Simulation summary

elementary step Si2H6_ad → 2 SiH3_ad on Mo(110) with an O precoverage of 10.7 × 10¹⁴ atoms/cm², supercell area of 1.12 nm² | rev-vdW-DF2 (remark: the layer has a lower arrangement that the search missed; the layer rearranges into a higher form than its reference, and a lower one may exist) | length of the breaking Si-Si bond at the TS 3.52 Å | magnitude of the imaginary vibrational wavenumber at the saddle point, slab kept rigid 172 cm⁻¹ | Bader charge on the adsorbate in the transition state (net) -0.13 e | ΔE_ZPE‡ for the forward reaction -0.03 eV
surface reaction SiH3SiH2SiH2_ads → SiH3SiH2_ads + SiH2_ads on Mo3Si(110), Si termination | rev-vdW-DF2 (remark: further bonds break past the saddle) | length of the breaking Si-Si bond at the TS 2.68 Å | magnitude of the imaginary vibrational wavenumber at the saddle point, slab kept rigid 70 cm⁻¹ | Bader charge on the adsorbate in the transition state (net) -0.57 e | ΔE_ZPE‡ for the forward reaction -0.06 eV
surface reaction SiH3SiH2SiH2_ads → SiH2SiH2_ads + SiH3_ads on Mo5Si3(110), Si termination | rev-vdW-DF2 | length of the breaking Si-Si bond at the TS 3.01 Å | magnitude of the imaginary vibrational wavenumber at the saddle point, slab kept rigid 46 cm⁻¹ | Bader charge on the adsorbate in the transition state (net) -0.40 e | ΔE_ZPE‡ for the forward reaction 0.04 eV
the reaction SiH3SiH2SiH2* → SiH3SiH2* + SiH2* on Si-terminated hexagonal MoSi2(10-11) | rev-vdW-DF2 (remark: the saddle has no imaginary mode on a rigid slab; a lower path, on which other bonds change too, may exist; the barrier may be far too high, as the path may not begin at the reactant's lowest pose) | length of the breaking Si-Si bond at the TS 2.51 Å | Bader charge on the adsorbate in the transition state (net) -0.10 e | ΔE_ZPE‡ for the forward reaction 0.05 eV